Computed values

| Formula | Symmetry | Case | Method | Remark | Result |
|---|---|---|---|---|---|
| reaction Ru(acac)(CO)* → Ru(acac)* + CO* on Ru(10-15) | - | acac: acetylacetonate | harmonic transition-state theory on RPBE//rev-vdW-DF2 | - | log10 of the forward rate constant in s⁻¹ (200 °C) 10.3; log10 of the forward rate constant in s⁻¹ (300 °C) 10.7; log10 of the forward rate constant in s⁻¹ (400 °C) 11.0; log10 of the backward rate constant in s⁻¹ (300 °C, per site at unit coverages) 13.1 |
| Dy2O3 | Ia-3 | interstitial Al, with the pure elements as reservoirs | HSE06 hybrid DFT | a lower state may be missing; the guest's 4f shell is frozen; not checked against measurements | formation energy with Fermi level in mid gap -0.66 eV; most stable charge with Fermi level in mid gap 3 e; formation energy with Fermi level at valence band top (charge +3) -8.87 eV; formation energy with Fermi level at valence band top (charge +2) -4.69 eV; formation energy with Fermi level at valence band top (charge +1) -0.20 eV; formation energy with Fermi level at valence band top (charge 0) 4.60 eV |
| substrate-free ZrO2 film 8 cation layers thick, cut parallel to the (100) plane of the tetragonal P42/nmc crystal | - | hkl for a 3.6 × 3.6 × 5.2 Å cell, surface substitution of 1 × (2 N for 3 O) per 37 Å² cell per side | one-shot HSE06 on r2SCAN+rVV10 orbitals and geometries | not checked against measurements; it may have no barrier to the lower form; only metastable; the k-mesh can miss a band edge | ionisation energy (mean of both faces) 6.25 eV; electron affinity (mean of both faces) 1.57 eV; calculated band gap (counting any surface states) 4.68 eV |
| Mg-doped wurtzite ZnO with Mg on 50% of cation sites | - | (0001) layer biaxially strained by +1%, one Zn24Mg24O48 quasirandom cell, no configurational averaging | r2SCAN+rVV10 | - | effective coordination number of Zn 4.0; mean bond length of Zn 1.980 Å; effective coordination number of Mg 4.0; mean bond length of Mg 1.970 Å; effective coordination number of O 4.0; mean bond length of O 1.975 Å |
| gas-phase reaction In(acnac)3 → In(acnac)2 + acnac | - | acnac: 4-methylamino-3-penten-2-onato | ωB97M-V//PBE0-D3(BJ) | not checked against measurements | bond dissociation enthalpy at 298 K 367.2 kJ/mol; Gibbs energy of reaction at 298 K and 1 bar 296 kJ/mol; Gibbs energy of reaction at 500 K and 1 bar 247 kJ/mol; Gibbs energy of reaction at 700 K and 1 bar 200 kJ/mol |
| neutral F atom interacting with a neutral Ir atom in vacuum | - | lowest-energy electronic solution found | scalar-relativistic r2SCAN | - | highest occupied orbital energy (0.2 Å apart) -6.14 eV; highest occupied orbital energy (0.25 Å apart) -6.13 eV; highest occupied orbital energy (0.3 Å apart) -5.30 eV; highest occupied orbital energy (0.35 Å apart) -5.03 eV; highest occupied orbital energy (0.4 Å apart) -4.92 eV; highest occupied orbital energy (0.45 Å apart) -4.72 eV |
| amorphous indium gallium zinc oxide with an atomic ratio of In:Ga:Zn = 1:1:4 | - | Zn atom (bonded to 4 O; 3.86 Å from the defect) at an O vacancy holding two H (charge 0; as two H on metals; the missing O was bonded to 1 In and 3 Zn; nearest metals Zn at 1.9 Å, Zn at 2.1 Å, Zn at 2.3 Å, In at 2.6 Å and Zn at 3.1 Å) | r2SCAN meta-GGA | not checked against measurements; a learned potential made the glass; with the core hole its sign may differ | initial-state Zn 1s binding-energy shift (relative to its element's mean in the defect-free film) -0.28 eV; initial-state Zn 1s binding-energy shift (relative to the same atom without the defect) 0.04 eV |
| germanium Ge-Ge bond oxidation (aqueous, oxidizer H2O2, cluster model GeH2F-GeH3) | - | stepwise oxidation mechanism, 3 additional explicit waters, etchant concentration 1 mol/L | B3LYP-D4/C-PCM | this method missed its lab check; ωB97M-V's barriers for Ge and SiGe are far above those from measured etch rates | Gibbs energy rise at 25 °C (between the two points that set ωB97M-V's barrier) 114.6 kJ/mol |
| cubic Mo | Im-3m | foreign In atom on the (110) crystal face, In embedded in the topmost layer midway between steps, replacing one Mo, In–In spacing 8.1 Å parallel to the steps, which run along [1-11] between 11.5 Å terraces on non-reconstructed vicinal (5 4 -1) | DFT (PBEsol) | converged only to about 0.04 eV | change in the work function from the clean surface's -0.01 eV |
| cubic Cu | Fm-3m | close-packed A-step edge (square microfacet) on the (111) face, non-reconstructed (223) vicinal slab, 1 ML step height, 10.2 Å terrace width | DFT (PBEsol) | such dipoles came out smaller than the few measured ones | step dipole moment per period (positive if it lowers the work function) 0.126 D |
| complexation of aqueous [HfF3(OH)(H2O)2] by HF to form [HfF4(H2O)2] with loss of H2O | - | - | LC-ωPBE-D3(BJ)/SMD//B3LYP-D4 with no outer waters | not checked against measurements, and ωB97M-V/SMD's mean absolute error on binding constants is 8.1 log units | log10 of the equilibrium constant at 25 °C 10.8 |
| gas-phase oxidative addition Pt(CH3)2(cod) + Si2H6 → Pt(SiH3)2(CH3)2(cod) | - | cod: 1,5-cyclooctadiene | ωB97M-V//ωB97X-D3(BJ) | this method missed its lab check on activation energies | activation enthalpy at 298 K (from separated reactants, singlet path) 67.7 kJ/mol |
| gas-phase reaction Ru(iPr-fmd)2 → Ru(iPr-fmd) + iPr-fmd | - | iPr-fmd: N,N'-diisopropylformamidinato | ωB97M-V//PBE0-D3(BJ) | not checked against measurements; a ground state's spin is unsure | bond dissociation enthalpy at 298 K 427.4 kJ/mol; Gibbs energy of reaction at 298 K and 1 bar 355 kJ/mol; Gibbs energy of reaction at 500 K and 1 bar 305 kJ/mol; Gibbs energy of reaction at 700 K and 1 bar 257 kJ/mol |
| orthorhombic Al3Ni5 | Cmmm | cell chosen so that a < b | r2SCAN meta-GGA | not checked against measurements | share of the projected density of states at the Fermi level (Al s orbitals) 2 %; share of the projected density of states at the Fermi level (Al p orbitals) 21 %; share of the projected density of states at the Fermi level (Ni s orbitals) 4 %; share of the projected density of states at the Fermi level (Ni p orbitals) 2 %; share of the projected density of states at the Fermi level (Ni d orbitals) 71 % |
| heavily In-doped 4H-SiC (P6_3mc) with 2.78% substitution on the C sublattice (1.3×10²¹ cm⁻³) | - | neutral dopant in a periodic supercell, hexagonal site with 4 Si neighbors, undoped r2SCAN lattice parameters, 3m site symmetry, without SOC | HSE06 on r2SCAN geometries | not checked against measurements; another form is close in energy, and other methods may prefer it | shift on doping of the lowest level into which the conduction band edge splits (minority spin) -0.003 eV; spectral weight of the lowest level into which the conduction band edge splits (minority spin) 78 %; shift on doping of the second-lowest level into which the conduction band edge splits (minority spin) 0.166 eV; spectral weight of the second-lowest level into which the conduction band edge splits (minority spin) 10 % |
| polar orthorhombic (Pca2_1) Hf0.5Zr0.5O2, Gd on 6.25% of cation sites, Ce on 3.12% of cation sites, compensating O vacancies on 1.56% of O sites | - | stress-free, Zr15Hf14Gd2CeO63 SQS supercell, one configuration | r2SCAN+rVV10 | - | mean Born effective charge of Gd 4.06 e; mean Born effective charge of Hf 5.24 e; mean Born effective charge of Zr 5.32 e; mean Born effective charge of Ce 5.27 e; mean Born effective charge of O -2.64 e |